Simulation summary

## bare TiN(100), reaction [C4H7O]* + Mo(cht)(CO)3 → [C4H7O]Mo(cht)(CO)2* + CO (Mo(cht)(CO)3 = tricarbonyl(cycloheptatriene)molybdenum) at a full inhibitor layer of butanal (bound by butanal → C4H7O* + ½ H2; 5.6 per nm²), 1.78 nm² cell
optB88-vdW//r2SCAN+rVV10 results
remark: not checked against measurements; a spectator ligand has slipped on or left its metal; its electronic state is in doubt
activation energy from the adsorbed state: 3.13 eV

## short-circuited capacitor of tetragonal P4mm PbTiO3(001) with TiN(001) electrodes, 16 cation planes thick, ending in TiO2 below and PbO above, rock-salt TiN strained to fit the film, abrupt single-domain model, polarized away from the top interface
r2SCAN+rVV10 results
remark: the same calculation in HSE06 missed its lab check; the electrode is strained by up to 8.1%; sensitive to the k-mesh; carriers spilled into the film in r2SCAN+rVV10, so barriers and fields reflect a pinned band edge, not the interface
φBn at the interface where P points from the electrode into the film: -0.11 eV
electron Schottky barrier height with polarization pointing toward the interface: -0.30 eV
p-type Schottky barrier with polarisation pointing away from the interface: 2.10 eV
hole SBH at the interface on the head side of the polarization vector: 2.29 eV